Calculated properties

We ran MGGAC on RuCo2Ni2Si10 [R3m] (at 3 GPa) and found that its electronic density of states near the Fermi level (within about 0.4 eV) is 0.245 states/eV per atom.

We ran r2SCAN on Hg8S3Se4Te [P4/mmm] (remark: doubtful) and found that its electronic density of states near the Fermi level (within about 0.4 eV) is 0.374 states/eV per atom.

When Co5Ti6 [Immm] (on the lattice of Co5Al6) is calculated with HSEsol, the electronic density of states near the Fermi level (within about 0.4 eV) is 0.654 states/eV per atom.

We ran r2SCAN on RhNiCs2S4 [P2/c] (uniaxial strain ε = -1% along [010]) and found that its electronic density of states near the Fermi level (within about 0.4 eV) is 0.286 states/eV per atom, its spin polarisation in the vicinity of the Fermi level is 92.44 %, its maximum atom-resolved spin moment is 0.955 μ_B, its E_strained − E_unstrained is 0.717 meV/atom and its stress along the uniaxial loading direction (positive for tension) is -0.963 GPa.

When Y3Sc2SiTe5 [C2/m] (+0.8% biaxial strain in the (010) plane) is calculated with HSEsol+SOC, the electronic density of states near the Fermi level (within about 0.4 eV) is 0.261 states/eV per atom.

When Zn2Ni9Fe [P4/mmm] (biaxially strained by -3% in the (001) plane) is calculated with r2SCAN, the electronic density of states near the Fermi level (within about 0.4 eV) is 0.727 states/eV per atom, the spin polarisation in the vicinity of the Fermi level is -50.26 % and the maximum atom-resolved spin moment is 3.056 μ_B.

We ran TM on Ir10CuPd [P-6m2] and found that its electronic density of states near the Fermi level (within about 0.4 eV) is 1.176 states/eV per atom.

We ran rSCAN on Zn2PSb3 [Cmc2_1] and found that its electronic density of states near the Fermi level (within about 0.4 eV) is 0.166 states/eV per atom.

When AlIn3Sb4 [C2/c] is calculated with optPBE-vdW, the electronic density of states near the Fermi level (within about 0.4 eV) is 0.542 states/eV per atom.

When W5Se6Te4 [P-3m1] (in the unit cell of Pt5Se6Te4) is calculated with r2SCAN, the electronic density of states near the Fermi level (within about 0.4 eV) is 0.880 states/eV per atom.

When Au2Pt9Mn [P4/mmm] (+1.5% biaxial (100) strain at constant perpendicular cell length) is calculated with OFR2, the electronic density of states near the Fermi level (within about 0.4 eV) is 0.955 states/eV per atom, the spin polarisation in the vicinity of the Fermi level is 5.18 % and the maximum atom-resolved spin moment is 3.887 μ_B.

We ran PBEsol on W6Si3C2N [P2] and found that its electronic density of states near the Fermi level (within about 0.4 eV) is 0.467 states/eV per atom.

We ran r2SCAN on Ti3Y5N8 [R-3m] (C2/m-type order, 50% pairs of dissimilar atoms) and found that its electronic density of states near the Fermi level (within about 0.4 eV) is 0.278 states/eV per atom and its relative energy vs. R-3m ordering is 0.000 meV/atom.

We ran PBEsol on Ru6NbSi5 [Cmmm] and found that its electronic density of states near the Fermi level (within about 0.4 eV) is 0.564 states/eV per atom, its G_VRH is 98.99 GPa, its isotropic Young's modulus in the Voigt–Reuss–Hill (VRH) scheme is 264.4 GPa, its Voigt-Reuss-Hill Poisson ratio ν_VRH is 0.336, its longitudinal acoustic velocity (polycrystalline average) is 6.665 km s⁻¹ and its transverse acoustic velocity vT in polycrystalline form is 3.316 km s⁻¹.

When Sn2Ni [Fmmm] is calculated with PBEsol, the electronic density of states near the Fermi level (within about 0.4 eV) is 0.463 states/eV per atom.

When LuSc5SiSe3S2 [Cm] is calculated with TM, the electronic density of states near the Fermi level (within about 0.4 eV) is 0.439 states/eV per atom.

We ran r2SCAN on CoNi2Sb8 [P-1] and found that its electronic density of states near the Fermi level (within about 0.4 eV) is 0.450 states/eV per atom.

When HgSn3Pb2Te6 [C2/m] (uniaxial strain ε = -1.6% along [010]) is calculated with PBEsol, the electronic density of states near the Fermi level (within about 0.4 eV) is 0.313 states/eV per atom and the stress along the uniaxial loading direction (positive for tension) is -0.760 GPa.

We ran PBEsol on NbHf3O8 [P-4m2] (biaxially strained by -2.25% in the (001) plane) (remark: doubtful: the average over energy may be far from the value at the Fermi level itself, and can even change the other way) and found that its electronic density of states near the Fermi level (within about 0.4 eV) is 0.314 states/eV per atom.

When Zr2C [Pnma] is calculated with PBEsol, the electronic density of states near the Fermi level (within about 0.4 eV) is 0.670 states/eV per atom.

When Ag4Y3LaO4 [I4mm] (biaxially strained by -1% in the (100) plane) is calculated with PBEsol, the electronic density of states near the Fermi level (within about 0.4 eV) is 0.216 states/eV per atom, the E_strained − E_unstrained is 2.095 meV/atom and the average in-plane stress (tensile positive) is -1.723 GPa.

We ran r2SCAN on TaNb2WC4 [R-3m] (R-3m order with 40% unlike pairs) and found that its electronic density of states near the Fermi level (within about 0.4 eV) is 0.367 states/eV per atom and its relative energy vs. the R3m ordering with 20% heteroatomic pairs is -3.669 meV/atom.

When Co5Nb [Cmmm] (alternating spin-up and spin-down (100) planes) is calculated with MS-PBEl, the electronic density of states near the Fermi level (within about 0.4 eV) is 1.064 states/eV per atom and the maximum atom-resolved spin moment is 1.050 μ_B.

We ran HSE06+D3(BJ) on NbSe2 [P6_3mc] and found that its electronic density of states near the Fermi level (within about 0.4 eV) is 0.609 states/eV per atom.